compound, symmetry, case, method, remark, result
"Ru(0001), with a quarter layer of O in hcp hollows (2×2)", -, "C atom (bonded to H, O and 2 C) of intact adsorbed iPrOH, coverage 0.99 per nm²", PBEsol ΔSCF on r2SCAN+rVV10 geometries, not checked against measurements, "core-level C 1s binding-energy shift (relative to C bonded to H, O and 2 C in gaseous iPrOH, after adding the adsorbate-free surface's work function) -0.62 eV"
monoclinic HfO2, P21/c, "Zr on Hf's site next to interstitial N, charge +1, C1 symmetry", RPBE at r2SCAN's lattice, -, ⟨d(N–O)⟩ over 2 O neighbors of the defect N 1.493 Å
alpha-quartz SiO₂, "P3₂21, #154", "bismuth substitutional on silicon, total spin moment of 0 μB in the +1 charge state and 1 μB in the 0 charge state", r2SCAN meta-GGA, such energies were too low in their lab check, "vertical optical emission energy, conduction band to defect, charge +1 before capture 4.25 eV; E_abs for electron photoemission to the conduction band from q = 0 (vertical) 6.51 eV; classical (Franck-Condon) emission energy for radiative hole capture at charge 0 0.10 eV; vertical optical transition energy for hole ionization at q = +1 2.36 eV"
a-Al₂O₃ with an OH site density of 7.2 sites/nm², -, "reaction O-[C5H15N2Si]* + MoO2Cl2 → O-MoOCl2(O[C5H15N2Si])* at a full inhibitor layer of tris(dimethylamino)(methyl)silane (bound by SiMe(NMe2)3 + H* → SiC5H15N2* + C2H7N; 1.8 per nm²), 1.11 nm² slab cell, gas phase at 10 Pa", transition-state theory on rev-vdW-DF2//r2SCAN+rVV10, "not checked against measurements; one patch of a glass that a learned potential made; other bonds change too; the product can fall back, so it assumes a further step that takes 1 s; the slab has a lower form; with estimated vibrations", "log10 of net reaction events per site per second at 250 °C, disregarding competing reactions -9.0; log10 of net reaction events per site per second at 400 °C, disregarding competing reactions -10.1; log10 of net reaction events per site per second at 550 °C, disregarding competing reactions -10.8"
gaseous CoH2F, -, name: fluorodihydridocobalt, PBE0-D3(BJ)//ωB97X-D3(BJ), "not checked against measurements; a structure keeps a stray imaginary mode; not a one-electron transition, so may not be a spectrum's first strong band", VDE of the anion 3.20 eV
TiCl₂ on the mixed nitrogen/titanium-terminated TiN (100) surface, -, -, rev-vdW-DF2, -, "net adsorbate charge (Bader partitioning of the electron density) -0.17 e; adsorbate-induced work function change, one adsorbate per 1.07 nm² 0.68 eV; highest harmonic vibrational frequency of the adsorbate 415 cm^-1"
low-density a-InGaZnO₄ (ρ = 4.75 g/cm³), -, metal atom (of those within 4 Å) whose 1s level changes most at interstitial H (charge +1), r2SCAN ΔSCF, "not checked against measurements; a learned potential made the glass; without the cell's charged background, about 0.2 eV higher per unit of positive charge; some sites aren't minima in HSE06; some sites include a lasting rearrangement of the glass", "average Zn 2p chemical shift at 11 zinc sites from the mean zinc binding energy in the defect-free film 0.36 eV; min. ΔBE(Zn 2p) (11 Zn sites, vs. mean Zn BE of the defect-free film) -0.20 eV; Zn 2p core-level shift (CLS) from the mean Zn 2p BE of the defect-free film, maximum across the 11 sites that are Zn 0.91 eV; Zn 2p BE shift vs. the defect-free film's Zn mean (average of the 4 sites with 3 O as bonded neighbors) 0.63 eV; Zn 2p BE shift vs. the defect-free film's Zn mean (average of the 7 sites with 4 O as bonded neighbors) 0.20 eV"
a Si dangling bond (backed by two N and one O) near the interface of Si2N2O on Si(001), -, "3.5 Å into the amorphous Si2N2O from interface 1, total charge 0, reaction: Si• + HCl → Si-Cl + H", LC-ωPBE, one path at one site in one model; an end point may not be fully relaxed; the path dips below its start; not checked against measurements, "EIS − E(DB⁰) − E(HCl, gas) 1.21 eV"
reaction Rh(MeCp)(chd)(g) + 12 NH3(g) → Rh(s) + 12 HCN(g) + 39/2 H2(g), -, "chd: 1,3-cyclohexadiene", r2SCAN+rVV10//rev-vdW-DF2, "this method missed its lab check, putting depositions too far uphill", "ΔEel for the reaction 28.35 eV; ΔG_rxn (200 °C, each gas at 1 bar) 11.91 eV; ΔG_rxn (300 °C, each gas at 1 bar) 9.42 eV; ΔG_rxn (400 °C, each gas at 1 bar) 6.88 eV"
reaction SiI2N(C(CH3)(NCH3))(CH3)* → SiIN(C(CH3)(NCH3))(CH3)* + I* on Sc/Si-terminated ScSi(010) (axes c < a < b), -, -, rev-vdW-DF2, this method missed its lab check; the program warned about an electronic state; the saddle is mainly another motion than the bond's breaking, "forward barrier Ea,fwd, referenced to the adsorbed reactant 0.05 eV"
a-InGaZnO (In:Ga:Zn = 4:2:3), -, "O atom (bonded to 2 In, 1 Ga and 1 Zn; 2.28 Å from the defect) at an O vacancy holding one H (charge -1; as H on metal; the missing O was bonded to 2 In and 2 Zn; nearest metals Zn at 1.8 Å, Zn at 1.9 Å, In at 2.1 Å, In at 2.5 Å and Zn at 3.6 Å)", r2SCAN meta-GGA, "such values missed their lab check; a learned potential made the glass; it may ionize in a larger cell; metals trap two of the electrons, and in HSE06 such forms are almost never as stable as charge +1", ¹⁷O C_Q 1.19 MHz; quadrupole asymmetry parameter η 0.15
gas-phase ion-pair dissociation e⁻ + MnCl(CO)₃ → Mn(CO)₃⁺ + Cl⁻ + e⁻, -, -, PBE0-D3(BJ)//ωB97X-D3(BJ), not checked against measurements, thermodynamic energy threshold E_thr at 0 K 7.09 eV
gas-phase reaction MoOCl → MoCl + O, -, -, r2SCAN+rVV10//PBE0-D3(BJ), not checked against measurements, reaction enthalpy at 298 K 615.6 kJ/mol
monoclinic YAl₃N₄ (yttrium aluminum nitride), "Cm, #8", "interstitial carbon, atomically ordered alloy", r2SCAN meta-GGA, -, Bader charge of the C atom in charge state +4 1.60 e; Bader charge of the C atom in charge state +2 0.46 e; Bader charge of the C atom in charge state +1 -0.15 e; Bader charge of the C atom in charge state 0 -0.80 e; Bader charge of the C atom in charge state -1 -1.43 e; Bader charge of the C atom in charge state -2 -1.87 e
splitting of adsorbed SiI₃CH₃ into adsorbed SiI₂CH₃ and one iodine adatom on the silicon-terminated (210) face of TiSi (axis lengths b < c < a), -, -, r2SCAN+rVV10//rev-vdW-DF2, the same calculation in rev-vdW-DF2 missed its lab check; an adsorbate has partly split; the saddle is mainly another motion than the bond's breaking, "forward barrier Ea,fwd, referenced to the adsorbed reactant 0.01 eV"
the gas-phase dissociative ionization e⁻ + CH2SiH3 → SiH2CH2⁺ + H + 2 e⁻, -, parent molecule: silylmethyl radical, CCSD(T)//ωB97X-D3(BJ), not checked against measurements, thermodynamic energy threshold E_thr at 0 K 11.12 eV
interstitially incorporated Be in amorphous Si₃N₄, -, average of the lowest-energy sites of the cells, PBEsol on r2SCAN geometries, not checked against measurements; a learned potential made the glass; the guest binds to a flaw of the glass in some cells, (0/2+) defect level above the top of the valence band 1.36 eV
neutral Ar atom interacting with a neutral Hf atom in vacuum, -, "ΔE = E_pair − ΣE_atom, lowest electronic state identified", scalar-relativistic ωB97M-V, not checked against measurements, interaction energy at a separation of 0.3 Å 7537.8 eV; interaction energy at a separation of 0.35 Å 5029.7 eV; interaction energy at a separation of 0.4 Å 3476.1 eV; interaction energy at a separation of 0.45 Å 2441.5 eV; interaction energy at a separation of 0.5 Å 1744.7 eV; interaction energy at a separation of 0.6 Å 954.5 eV
CH₃C(O)O + O → CH₂C(O)O + OH reaction with all species adsorbed on Ir(211), -, -, rev-vdW-DF2, -, "d(C–H) at the transition state for the bond being cleaved 1.59 Å; length of the forming H-O bond in the transition state 1.13 Å; transition-state imaginary-mode wavenumber with immobile slab atoms, sign dropped 790 cm^-1; Bader charge on the adsorbate in the transition state (net) -1.28 e; ZPE difference between transition state and initial state -0.15 eV"
bulk Si (Fd-3m) containing Te_Si defects at a site fraction of 0.781% (3.9×10²⁰ cm⁻³), -, "periodically repeated neutral dopants, lattice constants fixed at the undoped r2SCAN values, no SOC", TASK on r2SCAN geometries, the same calculation in HSE06 missed its lab check, "calculated carrier-induced bandgap shift at matched electron density (undoped host, uniform neutralising background) -0.018 eV; conductivity effective mass of the undoped host with an equal electron concentration in jellium 0.347 m_e; unscreened plasma energy ħω_p of the undoped host at the same electron density in jellium 1.75 eV"
splitting of chemisorbed HBr into bromine and hydrogen adatoms on Mo(110) pre-covered by bromine at 3.6 atoms/nm², -, periodic surface cell of 1.12 square nanometres, optB88-vdW//rev-vdW-DF2, the same calculation in rev-vdW-DF2 missed its lab check on clean surfaces' barriers; the saddle is mainly another motion than the bond's breaking; the clean surface's value is doubtful, "TS energy shift, covered minus clean surface, gas-referenced -0.06 eV"
Si(100) (2×1) reconstructed surface with every dimer atom capped by one H, -, "reaction Si-H* + Hf(MeCp)2Me2 → Si-Me* + HfH(MeCp)2Me (Hf(MeCp)2Me2 = dimethylbis(methylcyclopentadienyl)hafnium), 1.18 nm² slab cell, gas phase at 10 Pa", transition-state theory on ωB97M-V//r2SCAN+rVV10, r2SCAN+rVV10 missed its lab check on sticking probabilities; crowded by its periodic images; with estimated vibrations, "log10 of the first-order rate constant for reaction of the adsorbed species, in s⁻¹, at 250 °C -1.0"
gaseous InF3(PMe3), -, name: trifluoro(trimethylphosphine)indium, ωB97M-V//ωB97X-D3(BJ), not checked against measurements, IE_v 10.63 eV; adiabatic ionization energy (cation is a weakly bound complex of fragments) 8.98 eV; adiabatic electron affinity EA_ad 1.06 eV; VDE of the anion 2.52 eV
"H_i defect in amorphous Ga-Zn oxide, cation ratio Ga:Zn = 1:2", -, "156-atom supercell, sample 6", r2SCAN + transition-state theory, "a learned potential made the glass; the activation energy is too high, to judge by measurements; a lower path may be missing", "activation energy for defect diffusion (charge +1, 100–400 °C) 1.17 eV; log D0 (base 10, D0 in cm²/s) from the Arrhenius relation D = D0 exp(-Ea/kT), q = +1, 100 to 400 °C -0.5"
neutral O atom interacting with a neutral La atom in vacuum, -, "lowest electronic state found, head-on collision, vs. center-of-mass energy", scalar-relativistic MP2, "not checked against measurements; less sure, as one determinant describes the pair poorly; the basis may hold a barely bound electron too tightly", closest-approach distance at 3000 eV 0.3125 Å
amorphous Si3N4 with 4.3 NH2 and 4.3 NH per nm², -, "Mo(CO)6 adsorbed on a full inhibitor layer of 1,2,4-triazole (bound by triazole + NH2* → C2H2N3* + NH3; 3.4 per nm²), less one molecule per cell,, 1.16 nm² cell", r2SCAN+rVV10, one patch of a glass that a learned potential made; the slab has a lower form, "shortest O–H distance between the molecule and the surface (O in the molecule, H in the surface) 2.37 Å; precursor Mo height above the top non-hydrogen atom of the undisturbed layer 1.2 Å; net Bader charge of the adsorbed molecule -0.03 e"
bare GaN(10-10) surface, -, "Cl atom (in C2H6ClSi; bonded to Si, and to Ga of the surface) of reacted SiMe3Cl (split into C2H6ClSi (on Ga and N) and CH3 (on Ga)), areal coverage of 1.01 per square nanometer", PBEsol ΔSCF on r2SCAN+rVV10 geometries, not checked against measurements; other products may be lower, Cl 2p3/2 binding energy minus that of Cl bonded to Si in gaseous SiMe3Cl -0.11 eV
polar orthorhombic (Pca21) ZrO2 with Ce on 6.25% of the cation sites, -, "(001) film at 0% biaxial strain, one quasi-random Zr30Ce2O64 cell, single domain, axis 1 the long one and 3 along the polarization as counted from fluorite", r2SCAN+rVV10, not checked against measurements, piezoelectric modulus e33 -1.77 C/m²; piezoelectric modulus e31 -1.63 C/m²; piezoelectric modulus e32 -1.92 C/m²; piezoelectric modulus e15 -0.22 C/m²; piezoelectric modulus e24 0.73 C/m²
cubic intermetallic NiAl, "Pm-3m, #221", argon hopping between interstitial positions, r2SCAN+rVV10 + harmonic transition-state theory on rescaled r2SCAN geometries and vibrations, "not checked against measurements; the small cell strains the interstitial, raising its energy; the small cell strains the saddle, raising its energy; most of the impurity would be trapped at vacancies, so a measured diffusivity would be lower", log10 of the diffusion coefficient in m²/s at 100 °C -9.4; log10 of the diffusion coefficient in m²/s at 400 °C -8.4; log10 of the diffusion coefficient in m²/s at 800 °C -7.9; apparent activation energy of the diffusion coefficient at 400 °C 0.16 eV; log₁₀ of the diffusivity prefactor in m²/s at 400 °C -7.2
organosilicate glass (SiCOH) with 25% of its bridges as Si-CH₂-Si (Si₃₂C₁₆O₄₈H₃₂ model), -, "one NH3 molecule, static structure, most stable location in one simulation box, center-to-nearest-atom distance in undisturbed glass: 2.22 Å, shortest H···H contact: 2.28 Å", r2SCAN+rVV10, the glass is a bond-switching model, 7th highest harmonic frequency of the guest (host atoms fixed) 300 cm^-1; 8th highest harmonic frequency of the guest (host atoms fixed) 250 cm^-1; 9th highest harmonic frequency of the guest (host atoms fixed) 180 cm^-1; 10th highest harmonic frequency of the guest (host atoms fixed) 160 cm^-1; 11th highest harmonic frequency of the guest (host atoms fixed) 100 cm^-1; 12th highest harmonic frequency of the guest (host atoms fixed) 70 cm^-1
gas-phase reaction NH2F → NHF + H, -, -, a collision-limit estimate on ωB97M(2)//PBE0-D3(BJ), not checked against measurements, log₁₀ of the upper-bound high-pressure-limit rate coefficient in s⁻¹ at 200 °C -24.9; log₁₀ of the upper-bound high-pressure-limit rate coefficient in s⁻¹ at 300 °C -17.6; log₁₀ of the upper-bound high-pressure-limit rate coefficient in s⁻¹ at 400 °C -12.5
appearance of Br⁺ from gaseous SbOBr under electron impact (co-products: SbO + 2 e⁻), -, -, B2GP-PLYP-D3(BJ)//ωB97X-D3(BJ), not checked against measurements, thermodynamic energy threshold E_thr at 0 K 14.50 eV